Simulation summary

Task: estimate the N12 result for VRuCoSi<sub>3</sub> (space group R3m) ((0001) plane strained biaxially by +2%, remaining dimensions unchanged).
Answer: electronic density of states near the Fermi level (within about 0.2 eV) 0.881 states/eV per atom, strain energy per atom 13.90 meV atom⁻¹ and mean biaxial stress (tension positive) 7.604 GPa

Task: estimate the r²SCAN+SOC result for Cd<sub>4</sub>GeS<sub>5</sub> (space group I4/mmm) (fixed Cd<sub>4</sub>SnS<sub>5</sub> cell).
Answer: electronic density of states near the Fermi level (within about 0.2 eV) 0.035 states/eV per atom

Q: What does DFT-PBEsol give for Sn<sub>4</sub>CdS<sub>3</sub>Se<sub>2</sub> (space group I4mm) (fixed Pb<sub>4</sub>CdS<sub>3</sub>Se<sub>2</sub> cell)?
A: The electronic density of states near the Fermi level (within about 0.2 eV) is 0.042 states/eV per atom.

Q: What does HSEsol give for MgPd<sub>3</sub>Cu<sub>2</sub> (space group P-3m1)?
A: The electronic density of states near the Fermi level (within about 0.2 eV) is 0.157 states/eV per atom.

Q: What does HISS+SOC give for RhCuAl<sub>6</sub> (space group P4/mmm)?
A: The electronic density of states near the Fermi level (within about 0.2 eV) is 0.319 states/eV per atom.

Task: estimate the vdW-DF-cx result for Rb<sub>2</sub>ZnF<sub>6</sub> (space group Fm-3m) (remark: doubtful: a missing or small moment may come from starting with too little spin, or none).
Answer: electronic density of states near the Fermi level (within about 0.2 eV) 1.344 states/eV per atom

Task: estimate the OFR2 result for Hg<sub>4</sub>LaCd (space group P4/mmm) (fixed Mg<sub>4</sub>LaCd cell).
Answer: electronic density of states near the Fermi level (within about 0.2 eV) 0.463 states/eV per atom

Task: estimate the PBEsol+SOC result for ordered Hf<sub>0.25</sub>Ti<sub>0.75</sub> (space group P4/mmm).
Answer: electronic density of states near the Fermi level (within about 0.2 eV) 1.710 states/eV per atom and mean magnitude of the group velocity on the Fermi surface 3.150 10⁵ m/s

Task: estimate the optB86b-vdW result for Lu<sub>2</sub>AsBi (space group R-3m).
Answer: electronic density of states near the Fermi level (within about 0.2 eV) 0.188 states/eV per atom and mean magnitude of the group velocity on the Fermi surface 6.916 10⁵ m/s

Q: What does DFT (LDA) give for TiVInC (space group P-3m1)?
A: The electronic density of states near the Fermi level (within about 0.2 eV) is 0.586 states/eV per atom.

Q: What does revTPSS give for WPt<sub>3</sub> (space group Pm-3m) (fixed WNi<sub>3</sub> cell)?
A: The electronic density of states near the Fermi level (within about 0.2 eV) is 1.082 states/eV per atom and the mean magnitude of the group velocity on the Fermi surface is 4.165 10⁵ m/s.

Task: estimate the DFT-r2SCAN result for Ba2LiAuAs2 (space group P-6m2) (+1% biaxial strain in the (10-10) plane).
Answer: electronic density of states near the Fermi level (within about 0.2 eV) 0.023 states/eV per atom, strain energy per atom 1.589 meV atom⁻¹ and mean biaxial stress (tension positive) 0.923 GPa

Q: What does DFT-r2SCAN give for TaTi<sub>2</sub>Mo<sub>5</sub> (space group I4/mmm)?
A: The electronic density of states near the Fermi level (within about 0.2 eV) is 0.931 states/eV per atom.

Task: estimate the vdW-DF-cx result for Mo<sub>3</sub>S<sub>4</sub>Se<sub>2</sub> (space group Cm).
Answer: electronic density of states near the Fermi level (within about 0.2 eV) 0.415 states/eV per atom

Task: estimate the rev-vdW-DF2 result for Mo3Co3Al2 (space group R32) (at 8 GPa).
Answer: electronic density of states near the Fermi level (within about 0.2 eV) 0.859 states/eV per atom

Q: What does PBEsol+D3 give for CaMg<sub>2</sub>Ag<sub>2</sub> (space group I4/mmm) (+2% isotropic strain within the (100) plane)?
A: The electronic density of states near the Fermi level (within about 0.2 eV) is 0.498 states/eV per atom.

Q: What does DFT-r2SCAN give for Nb<sub>3</sub>W<sub>2</sub> (space group I4/mmm)?
A: The electronic density of states near the Fermi level (within about 0.2 eV) is 0.815 states/eV per atom.

Task: estimate the DFT-PBEsol result for Sc2HfPd (space group P4/mmm).
Answer: electronic density of states near the Fermi level (within about 0.2 eV) 1.102 states/eV per atom, mean magnitude of the group velocity on the Fermi surface 3.124 10⁵ m/s, isotropic shear modulus μ (Hill approximation) 42.72 GPa, Hill-averaged Young's modulus 111.7 GPa, elastic tensor component C<sub>11</sub> 155.6 GPa and elastic tensor component C<sub>12</sub> 67.23 GPa

Task: estimate the DFT (LDA) result for SnTe (tin monotelluride) (space group Pnma) (-1% isotropic strain within the (100) plane).
Answer: electronic density of states near the Fermi level (within about 0.2 eV) 0.030 states/eV per atom

Q: What does DFT-PBEsol give for Ti5Si (space group R32)?
A: The electronic density of states near the Fermi level (within about 0.2 eV) is 0.934 states/eV per atom.

Task: estimate the DFT-r2SCAN result for IrCu3 (space group P-6m2).
Answer: electronic density of states near the Fermi level (within about 0.2 eV) 0.619 states/eV per atom, Drude plasma energy ħω_p averaged over directions 7.238 eV, intraband plasma energy for polarisation parallel to the basal plane 7.810 eV, Drude plasma frequency for light polarized along c 5.932 eV, product of resistivity and electron mean free path, averaged over directions 7.123 10⁻¹⁶ Ω m² and basal-plane ρλ 6.019 10⁻¹⁶ Ω m²

Q: What does DFT-PBEsol give for Ga<sub>2</sub>Al<sub>2</sub>AsSb<sub>3</sub> (space group P3m1) ((11-20) plane strained biaxially by +2%, remaining dimensions unchanged)?
A: The electronic density of states near the Fermi level (within about 0.2 eV) is 0.034 states/eV per atom, the strain energy per atom is 8.797 meV atom⁻¹ and the mean biaxial stress (tension positive) is 2.468 GPa.

Q: What does r²SCAN+rVV10 give for SrIn4 (space group I4/mmm)?
A: The electronic density of states near the Fermi level (within about 0.2 eV) is 0.217 states/eV per atom.

Task: estimate the PBEsol+D3(BJ) result for Sr<sub>3</sub>ZnMg<sub>3</sub>Si<sub>2</sub> (space group P-62m) (fixed Sr<sub>3</sub>ZnAl<sub>3</sub>Si<sub>2</sub> cell).
Answer: electronic density of states near the Fermi level (within about 0.2 eV) 0.713 states/eV per atom